DFT results

* the gas-phase dissociation AlBr3(thf)⁺ → AlBr3⁺ + THF, thf: tetrahydrofuran: ωB97M-V//ωB97X-D3(BJ) (remark: not checked against measurements) dissociation energy at 0 K 2.83 eV
* reaction NI⁺(g) → N⁺(g) + I(g): ωB97M-V//ωB97X-D3(BJ) (remark: not checked against measurements; spin-contaminated) dissociation energy at 0 K 6.25 eV
* gas-phase dissociation SiPhF3⁻ → SiF3⁻ + Ph: ωB97M-V//ωB97X-D3(BJ) (remark: not checked against measurements; the ion is at best metastable; a dipole-bound anion wouldn't show in this basis) dissociation energy at 0 K 2.19 eV
* the gas-phase dissociation CN⁻ → N + C⁻, parent molecule: cyano radical: ωB97M-V//ωB97X-D3(BJ) (remark: not checked against measurements; may be wrong, to judge by measurements) dissociation energy at 0 K 10.33 eV
* gas-phase dissociation of the loosely bound InCl$_3$(OH$_2$)⁻ complex into InCl$_2$(OH$_2$)⁻ and Cl: ωB97M-V//ωB97X-D3(BJ) (remark: not checked against measurements) dissociation energy at 0 K 2.70 eV
* gas-phase dissociation Fe(CO)3(SMe2)⁺ → Fe(CO)2(SMe2)⁺ + CO: ωB97M-V//ωB97X-D3(BJ) (remark: not checked against measurements; far from the other functionals; a ground state's spin is unsure) dissociation energy at 0 K 0.74 eV
* gas-phase reaction ScCl$_2$(SH)⁻ → ScCl(SH)⁻ + Cl: ωB97M-V//ωB97X-D3(BJ) (remark: not checked against measurements) dissociation energy at 0 K 5.42 eV
* unimolecular decomposition of the free GeHFCl$_2$ cation to H + GeFCl$_2$⁺: ωB97M-V//ωB97X-D3(BJ) (remark: not checked against measurements) dissociation energy at 0 K 0.84 eV
* the gas-phase dissociation C3F3⁻ → CF2C⁻ + CF, parent molecule: trifluoropropargyl radical: ωB97M-V//ωB97X-D3(BJ) (remark: not checked against measurements) dissociation energy at 0 K 5.09 eV
* gas-phase dissociation HfCp(OH)3⁺ → HfCp(OH)2⁺ + OH: ωB97M-V//ωB97X-D3(BJ) (remark: not checked against measurements) dissociation energy at 0 K 2.93 eV
* the gas-phase dissociation CHFBr⁺ → CHBr + F⁺: ωB97M-V//ωB97X-D3(BJ) (remark: not checked against measurements; a ground state's spin is unsure) dissociation energy at 0 K 14.01 eV
* gas-phase dissociation SiEt2Cl⁻ → SiEt2⁻ + Cl: ωB97M-V//ωB97X-D3(BJ) (remark: not checked against measurements) dissociation energy at 0 K 4.98 eV
* H⁺ elimination from SiH$_3$(CF$_3$)⁺ in vacuum to yield SiH$_2$(CF$_3$): ωB97M-V//ωB97X-D3(BJ) (remark: not checked against measurements; the ion is at best metastable) dissociation energy at 0 K 6.61 eV
* the gas-phase dissociation GaF2I⁺ → GaFI + F⁺: ωB97M-V//ωB97X-D3(BJ) (remark: not checked against measurements) dissociation energy at 0 K 12.17 eV
* the gas-phase dissociation FeI2(CO)3⁻ → FeI2(CO)2⁻ + CO: ωB97M-V//ωB97X-D3(BJ) (remark: not checked against measurements) dissociation energy at 0 K 0.50 eV
* gas-phase dissociation Zr(MeCp)(OMe)⁺ → Zr(OMe)⁺ + MeCp: ωB97M-V//ωB97X-D3(BJ) (remark: not checked against measurements) dissociation energy at 0 K 4.88 eV
* the gas-phase dissociation SiMe2F⁺ → SiMe2 + F⁺: ωB97M-V//ωB97X-D3(BJ) (remark: not checked against measurements) dissociation energy at 0 K 16.21 eV
* dissociation of RuCl2(CO)⁻ into RuCl(CO)⁻ and Cl in the gas phase: ωB97M-V//ωB97X-D3(BJ) (remark: not checked against measurements) dissociation energy at 0 K 4.13 eV
* the gas-phase dissociation SiF2BrI⁺ → SiFBrI + F⁺: ωB97M-V//ωB97X-D3(BJ) (remark: not checked against measurements) dissociation energy at 0 K 13.85 eV
* the gas-phase dissociation C2F5CN⁺ (much stretched) → CF2CN⁺ + CF3, parent molecule: pentafluoropropionitrile: ωB97M-V//ωB97X-D3(BJ) (remark: not checked against measurements; DFT may falsely share the charge between the ion's pieces) dissociation energy at 0 K 0.92 eV
* gas-phase dissociation SiMe3(CH2Ph)⁺ → SiMe2(CH2Ph) + CH3⁺: ωB97M-V//ωB97X-D3(BJ) (remark: not checked against measurements) dissociation energy at 0 K 5.83 eV
* O⁻ + NiI dissociation channel of isolated NiOI⁻: ωB97M-V//ωB97X-D3(BJ) (remark: not checked against measurements; unsure, as CCSD(T) disagrees) dissociation energy at 0 K 4.91 eV
* gas-phase dissociation AlCpH⁻ (rearranged) → AlH + Cp⁻: ωB97M-V//ωB97X-D3(BJ) (remark: not checked against measurements) dissociation energy at 0 K 1.44 eV
* the gas-phase dissociation HfF2Cl2⁻ → HfF2Cl + Cl⁻: ωB97M-V//ωB97X-D3(BJ) (remark: not checked against measurements) dissociation energy at 0 K 2.53 eV